Bi<sub>2</sub>GaLa (P4/mmm, #123) | r2SCAN+rVV10 | C<sub>11</sub>: 69.5 GPa | C<sub>12</sub>: 48.5 GPa | C<sub>13</sub>: 49.4 GPa | C<sub>33</sub>: 77.2 GPa | C<sub>44</sub>: 30.7 GPa | C<sub>66</sub>: 18.8 GPa
Ir<sub>2</sub>NaRb<sub>3</sub>O<sub>9</sub> (P6<sub>3</sub>/mmc, #194) | r²SCAN | worst-axis ρ<sub>0λ</sub>: 203 ×10⁻¹⁶ Ω m²
AlPtSc<sub>4</sub> (F-43m, #216) | r²SCAN | logarithmic volume derivative of the magnetic moment: 0.10 | bulk modulus B: 84.5 GPa
PdNi<sub>9</sub>Ti<sub>2</sub> (P4/mmm, #123) | r²SCAN | number of electrons in occupied 3d states per Ti atom: 3.0 | occupied Ti 3d band centre relative to E<sub>F</sub>: -2.79 eV | number of electrons in occupied 3d states per Ni atom: 8.8 | occupied Ni 3d band centre relative to E<sub>F</sub>: -2.06 eV | number of electrons in occupied 4d states per Pd atom: 9.4 | occupied Pd 4d band centre relative to E<sub>F</sub>: -3.40 eV
Zn<sub>3</sub>Dy (Pnma, #62) | r²SCAN | reflectivity for light of wavelength 450 nm: 54 % | reflectivity for light of wavelength 550 nm: 54 % | reflectivity for light of wavelength 633 nm: 56 % | reflectivity for light of wavelength 650 nm: 56 %
Ni<sub>3</sub>Sr<sub>4</sub>C<sub>5</sub> (C2/m, #12) | r²SCAN | Sr 4d projected DOS at the Fermi level (states/eV per Sr atom): 0.22 | Ni 3d projected DOS at the Fermi level (states/eV per Ni atom): 0.24 | C 2p projected DOS at the Fermi level (states/eV per C atom): 0.11
Mg2Pt8As (P4/mmm) | r²SCAN | number of electrons in occupied 5d states per Pt atom: 9.0 | occupied Pt 5d band centre relative to E<sub>F</sub>: -3.27 eV | number of electrons in occupied 4s states per As atom: 1.6 | occupied As 4s band centre relative to E<sub>F</sub>: -12.47 eV | number of electrons in occupied 4p states per As atom: 3.5 | occupied As 4p band centre relative to E<sub>F</sub>: -5.45 eV
Ni5Ir (P-62m) | r²SCAN | volume per atom: 11.3 A^3/atom
Ag<sub>14</sub>PdMg (Amm2, #38) | r²SCAN | formation energy: -0.06 eV/atom
Zn<sub>2</sub>AuCa<sub>3</sub> (P4/mmm, #123) | r²SCAN | worst-axis ρ<sub>0λ</sub>: 12.2 ×10⁻¹⁶ Ω m²
Sc<sub>4</sub>Ra<sub>3</sub>O<sub>9</sub> (R-3m, #166) | r²SCAN | mean Bader charge on radium atoms: 1.56 e | mean Bader charge on scandium atoms: 2.05 e | mean Bader charge on oxygen atoms: -1.43 e
corundum-type Tl<sub>2</sub>O<sub>3</sub> | r²SCAN | C<sub>11</sub>: 220 GPa | C<sub>12</sub>: 141 GPa | C<sub>13</sub>: 92.0 GPa | C<sub>33</sub>: 143 GPa | C<sub>44</sub>: 31.0 GPa | C<sub>14</sub>: 6.0 GPa
Zn<sub>2</sub>Mg<sub>7</sub>Sr<sub>3</sub> (R-3m, #166) | r²SCAN | reflectivity for light of wavelength 450 nm: 62 % | reflectivity for light of wavelength 550 nm: 70 % | reflectivity for light of wavelength 633 nm: 73 % | reflectivity for light of wavelength 650 nm: 74 %
VInMg<sub>2</sub>O<sub>6</sub> (R3, #146) | r²SCAN | E above hull: 102 meV atom⁻¹ | cohesive energy (E<sub>coh</sub>): 5.26 eV/atom | density: 4.85 g/cm³
Ca3Ni4Sn2 (C2/m) | r²SCAN | ε′(633 nm): -2.0 | imaginary part of the dielectric constant at a wavelength of 633 nm: 13
CaBaGeSe<sub>4</sub> (P2<sub>1</sub>/m, #11) | r2SCAN+rVV10 shifted to the HSE06 gap | 589 nm refractive index along an indicatrix axis inclined at 46° to a: 2.53 | refractive index at 589 nm at 29° to the c axis: 2.57 | refractive index at 589 nm for light polarized along b: 2.58